Computed values

Task: estimate the DFT-r2SCAN result for K2MgSnO4 (P2/m).
Answer: net spin moment 0.00 μB/atom